compound & symmetry & method & remark & energy of mixing from MgGeO3 and ZnGeO3 in the Cm structure [meV/atom] \\
\hline
ordered Mg0.5Zn0.5GeO3 & Cm & GGA-PBEsol & doubtful: the cell and its end members may not have kept one structure & 8.688 \\